When a slab model of the orthorhombic Pca21 HfO2 (100) surface (free-standing, 2 cation layers) (P ∥ c, 2 × (O → 2 F) per face, 25 Å² cell) is calculated with r2SCAN on r2SCAN+rVV10 geometries (remark: not checked against measurements), the E_surf (mean of both faces, relative to the crystal and free HF and H2O at 0 K) is -1.23 J m-2, the E_form referenced to monoclinic P21/c bulk and free molecular HF and H2O at 0 K is -910.9 meV per cation, the parent bulk phase energy with the monoclinic (P21/c) bulk set to zero is 61.7 meV per cation and the magnitude of the vacuum-level offset between the two faces is 0.01 eV.

When a freestanding Hf0.5Zr0.5O2 membrane with (-111) faces and 5 cation layers, derived from the monoclinic P21/c polymorph (5 H2O adsorbed on each side of the slab per 44 Å² cell, alternating Hf and Zr cation planes) is calculated with one-shot HSE06 on r2SCAN+rVV10 orbitals and geometries (remark: the same calculation in r2SCAN+rVV10 missed its lab check), the E_surf (mean of both faces, relative to the crystal and free H2O at 0 K) is -0.50 J m-2 and the average adsorption energy E_ads per H2O molecule, referenced to the clean slab (negative if favourable) is -0.868 eV.

When a free-standing (101) film of 5 cation layers cut from tetragonal (P42/nmc) ZrO2 (indexed on a 3.6 × 3.6 × 5.2 Å cell, with 1 × (O replaced by 2 F) on each face per 45 Å² cell) is calculated with one-shot HSE06 on r2SCAN+rVV10 orbitals and geometries (remark: not checked against measurements), the E_surf (mean of both faces, relative to the crystal and free HF and H2O at 0 K) is 0.30 J m-2, the E_form referenced to monoclinic P21/c bulk and free molecular HF and H2O at 0 K is 182.6 meV per cation, the parent bulk phase energy with the monoclinic (P21/c) bulk set to zero is 96.6 meV per cation, the reaction energy relative to the bare film per O replaced by 2 F, consuming HF and releasing H2O (negative if favorable) is -2.432 eV and the ΔIP vs. bare film (bulk VBM reference, mean of both surfaces) is 0.78 eV.

When an isolated MgO(100) slab of 8 cation planes built from the B1 (Fm-3m) phase (2×2 in-plane cell, NH takes the place of 2 of the oxygen atoms per 35 Å² of each surface) is calculated with LDA on r2SCAN+rVV10 geometries (remark: not checked against measurements), the E_surf (mean of both faces, relative to the crystal and free NH3 and H2O at 0 K) is 2.68 J m-2, the energy relative to the bulk rock salt (Fm-3m) phase and free NH3 and H2O at 0 K is 366.3 meV per cation and the substitution energy relative to the clean slab, per O replaced by NH, with NH3 as reactant and H2O as by-product (negative if exothermic) is 1.624 eV.

We ran rev-vdW-DF2 on the (1 1 0) face of pentamolybdenum trisilicide (I4/mcm) (outer planes as cut: Mo2/Si/Mo2/Si2 at depths of 0.0/0.9/1.0/2.1 Å, axes: 9.7 × 9.7 × 4.9 Å) (remark: not checked against measurements) and found that its E_surf (at mid-range chemical potentials) is 3.33 J m-2, its E_surf (Si-poor limit) is 3.31 J m-2 and its E_surf (Si-rich limit) is 3.35 J m-2.

We ran LDA on r2SCAN+rVV10 geometries on a freestanding anatase (I41/amd) TiO2 (001) slab with 2 cation layers (before adsorption) (remark: not checked against measurements) and found that its E_surf (mean of both faces) is 1.31 J m-2 and its magnitude of the vacuum-level offset between the two faces is 0.00 eV.

When the (1 1 0) face of tungsten disilicide (C11b structure, unreconstructed) is calculated with GGA-PBEsol (remark: not checked against measurements), the E_surf is 2.56 J m-2.

When an unsupported ultrathin film of rutile-phase SnO2 (P42/mnm) consisting of 3 cation planes parallel to (110) (before adsorption) is calculated with r2SCAN on r2SCAN+rVV10 geometries (remark: not checked against measurements), the E_surf (mean of both faces) is 1.38 J m-2, the excess energy over the rutile-type (P42/mnm) bulk crystal is 617.5 meV per cation and the magnitude of the vacuum-level offset between the two faces is 0.00 eV.

When a freestanding (0001)-oriented α-Al2O3 (corundum structure, R-3c) film 8 cation layers thick (planes indexed using lattice constants 4.8, 4.8, 13.0 Å, after adsorption of 3 H2O on each face of the 20 Å² cell) is calculated with LDA on r2SCAN+rVV10 geometries (remark: the same calculation in r2SCAN+rVV10 missed its lab check), the E_surf (mean of both faces, relative to the crystal and free H2O at 0 K) is -1.58 J m-2 and the average adsorption energy E_ads per H2O molecule, referenced to the clean slab (negative if favourable) is -1.464 eV.